Calculated properties

wurtzite Al0.75Sc0.25N with substitutional Mg (2.08% of cations) and substitutional O (2.08% of anions), stress-free, one quasi-random Al35Sc12MgN47O cell, single domain | r2SCAN+rVV10 (remark: not checked against measurements) | elastic constant C11 326 GPa | elastic constant C12 147 GPa | elastic constant C13 130 GPa | elastic constant C33 242 GPa | elastic constant C44 104 GPa
polar orthorhombic (Pca21) ZrO2 with Sm on 18.8% of the cation sites and compensating vacancies on 4.69% of the O sites, stress-free, one quasi-random Zr26Sm6O61 cell, single domain, axis 1 the long one and 3 along the polarization as counted from fluorite | r2SCAN+rVV10 (remark: not checked against measurements; the polar phase is strongly distorted) | elastic constant C11 303 GPa | elastic constant C22 369 GPa | elastic constant C33 360 GPa | elastic constant C23 131 GPa | elastic constant C13 93 GPa | elastic constant C12 122 GPa